formula	symmetry	functional	result
Bi$_{2}$Ga$_{2}$Cr$_{2}$O$_{9}$	Pbam	r²SCAN+U	NN Ga–O separation 1.80 Å; NN Cr–O separation 1.95 Å; NN Bi–O separation 2.14 Å
FeF$_{3}$·9H$_{2}$O	R3	r²SCAN+U+rVV10	NN O–H separation 0.99 Å; NN H–F separation 1.53 Å; NN Fe–O separation 2.00 Å
C$_{6}$HCl$_{6}$N	Pbcm	r²SCAN+rVV10	NN C–H separation 1.08 Å; NN C–N separation 1.31 Å; minimum C–C interatomic distance 1.39 Å; NN C–Cl separation 1.71 Å
Rb$_{2}$Te$_{3}$	Pnma	r²SCAN+rVV10	minimum Te–Te interatomic distance 2.84 Å; NN Rb–Te separation 3.63 Å
HoMn6Sn6	P6/mmm	DFT-r2SCAN	NN Mn–Sn separation 2.77 Å; NN Ho–Sn separation 3.07 Å
TmFe6Ga6 intermetallic	Immm, #71	DFT-r2SCAN	minimum Fe–Fe interatomic distance 2.49 Å; NN Fe–Ga separation 2.53 Å; NN Tm–Ga separation 2.83 Å
Rb$_{4}$BiNp$_{3}$Te$_{8}$	R$\bar{3}$m	r²SCAN+rVV10	NN Bi–Te separation 3.18 Å; NN Np–Te separation 3.18 Å; NN Rb–Te separation 3.63 Å
La$_{3}$CoO$_{7}$	Cmcm	r²SCAN+U	NN Co–O separation 1.86 Å; NN La–O separation 2.30 Å
Rb$_{6}$OsP$_{4}$	P6$_{3}$mc	r²SCAN+rVV10	NN Os–P separation 2.26 Å; NN Rb–P separation 3.36 Å
Ba$_{3}$Fe$_{3}$O$_{8}$	Amm2	r²SCAN+U	NN Fe–O separation 1.84 Å; NN Ba–O separation 2.73 Å
La$_{2}$Pt$_{3}$ZnGa$_{4}$	P$\bar{4}$m2	DFT-r2SCAN	NN Pt–Ga separation 2.50 Å; NN Zn–Ga separation 2.56 Å; NN La–Pt separation 3.30 Å
Na2CdIrCl8	P2/m	r²SCAN+rVV10	NN Ir–Cl separation 2.31 Å; NN Cd–Cl separation 2.45 Å; NN Na–Cl separation 2.65 Å
Sr$_{7}$Sn$_{3}$N$_{2}$	Cmmm	DFT-r2SCAN	NN Sr–N separation 2.42 Å; minimum Sn–Sn interatomic distance 3.25 Å; NN Sr–Sn separation 3.50 Å
NaTl$_{3}$In$_{2}$Br$_{6}$	C2/m	r²SCAN+rVV10	NN Na–Br separation 2.95 Å; NN Tl–Br separation 3.20 Å; NN In–Br separation 3.22 Å
NiPt$_{4}$Ga	Cmmm	DFT-r2SCAN	NN Ni–Pt separation 2.62 Å; NN Pt–Ga separation 2.62 Å
ThIrBC	P4/nmm	DFT-r2SCAN	NN B–C separation 1.59 Å; NN Ir–B separation 2.23 Å; NN Th–C separation 2.48 Å
Tl$_{4}$CePu$_{3}$S$_{8}$	R$\bar{3}$m	r²SCAN+rVV10	NN Pu–S separation 2.80 Å; NN Ce–S separation 2.84 Å; NN Tl–S separation 3.21 Å
Ca$_{2}$Rh$_{3}$Ga	R$\bar{3}$m	DFT-r2SCAN	NN Rh–Ga separation 2.57 Å; NN Ca–Rh separation 2.96 Å
SrY$_{2}$Ag	P4mm	DFT-r2SCAN	NN Y–Ag separation 3.06 Å; NN Sr–Ag separation 3.45 Å; minimum Y–Y interatomic distance 3.56 Å
La2(C4O4)(SO4)2·4H2O	P21/c	r²SCAN+rVV10	NN H–O separation 0.97 Å; NN C–O separation 1.25 Å; NN S–O separation 1.46 Å; NN La–O separation 2.43 Å
Ni$_{6}$OF$_{11}$	Amm2	r²SCAN+U	NN Ni–O separation 1.93 Å; NN Ni–F separation 1.98 Å
Y$_{2}$SnF$_{8}$	C2/m	DFT-r2SCAN	NN Y–F separation 2.24 Å; NN Sn–F separation 2.41 Å
Mg$_{2}$TiSiN$_{4}$	Pmn2$_{1}$	DFT-r2SCAN	NN Si–N separation 1.75 Å; NN Ti–N separation 1.88 Å; NN Mg–N separation 2.04 Å
Ag$_{2}$Zn$_{3}$	R$\bar{3}$m	DFT-r2SCAN	minimum Zn–Zn interatomic distance 2.68 Å; NN Ag–Zn separation 2.77 Å